Task: estimate the r2SCAN+rVV10 result for the reaction O-InMe2* + H2Se → O-InMe(SeH)* + CH4 (co-reactant's ligand exchange; following O-H* + InMe3 → O-InMe2* + CH4; the grafted In is bonded to one O and one OH of the surface) on α-cristobalite SiO2(101) with 4.9 single silanols per nm² (1.63 nm² cell).
Answer: lower bound on the magnitude of the TS imaginary frequency 468 cm-1